Calculated properties

r2SCAN meta-GGA gives Co₃Te₈ [R3̄] a first-neighbor distance r(Co–Te) of 2.59 Å. r2SCAN meta-GGA predicts that MoPd5Cu4 [P4/mmm] has a first-neighbor distance r(Pd–Cu) of 2.59 Å and a first-neighbor distance r(Mo–Pd) of 2.74 Å. r2SCAN meta-GGA predicts that Pd₈ZnP₂ [C2/m] has a first-neighbor distance r(Pd–P) of 2.33 Å and a first-neighbor distance r(Pd–Zn) of 2.58 Å. r2SCAN meta-GGA predicts that Ti4SnC2Bi [P-6m2] has a first-neighbor distance r(Ti–C) of 2.14 Å, a first-neighbor distance r(Ti–Sn) of 2.97 Å and a first-neighbor distance r(Ti–Bi) of 3.03 Å. r2SCAN meta-GGA predicts that Ti₃V₂P₃ [P6₃/mcm] has a first-neighbor distance r(Ti–P) of 2.44 Å and a nearest-neighbour spacing d(V–V) of 2.46 Å. r2SCAN meta-GGA gives AlOsO₄ [I4₁md] a first-neighbor distance r(Al–O) of 1.89 Å and a first-neighbor distance r(Os–O) of 1.93 Å. r2SCAN meta-GGA predicts that LaYCu2As4 [P4mm] has a first-neighbor distance r(Cu–As) of 2.48 Å, a nearest-neighbour spacing d(As–As) of 2.79 Å, a first-neighbor distance r(Y–As) of 2.98 Å and a first-neighbor distance r(La–As) of 3.06 Å. r2SCAN meta-GGA gives Mg2B2O5 [P-1] a first-neighbor distance r(B–O) of 1.34 Å and a first-neighbor distance r(Mg–O) of 1.98 Å. r2SCAN meta-GGA gives BaW2O4(PO4)2 [P21/c] a first-neighbor distance r(P–O) of 1.53 Å, a first-neighbor distance r(W–O) of 1.72 Å and a first-neighbor distance r(Ba–O) of 2.65 Å. r2SCAN meta-GGA predicts that SnGe [P6₃mc] has a first-neighbor distance r(Sn–Ge) of 2.65 Å. r2SCAN meta-GGA gives Ca₃NiGa₃ [C2/m] a first-neighbor distance r(Ni–Ga) of 2.37 Å, a nearest-neighbour spacing d(Ga–Ga) of 2.67 Å and a first-neighbor distance r(Ca–Ga) of 3.08 Å. r2SCAN meta-GGA predicts that LaGaAl₂ [Ama2] has a nearest-neighbour spacing d(Al–Al) of 2.73 Å, a first-neighbor distance r(Ga–Al) of 2.74 Å and a first-neighbor distance r(La–Ga) of 3.20 Å. r2SCAN meta-GGA predicts that La₃Pt₂Ga₃ [Cmcm] has a nearest-neighbour spacing d(Ga–Ga) of 2.43 Å, a first-neighbor distance r(Pt–Ga) of 2.56 Å and a first-neighbor distance r(La–Pt) of 3.10 Å. r2SCAN meta-GGA gives Fr₂TlNbO₄ [I4̄] a first-neighbor distance r(Nb–O) of 1.86 Å, a first-neighbor distance r(Tl–O) of 2.66 Å and a first-neighbor distance r(Fr–O) of 3.01 Å. r2SCAN meta-GGA predicts that SrHgAl [Imm2] has a first-neighbor distance r(Hg–Al) of 2.80 Å, a first-neighbor distance r(Sr–Al) of 3.29 Å and a first-neighbor distance r(Sr–Hg) of 3.32 Å. r²SCAN+U gives FeP₂O₇ [P2₁/c] a first-neighbor distance r(P–O) of 1.50 Å and a first-neighbor distance r(Fe–O) of 1.98 Å.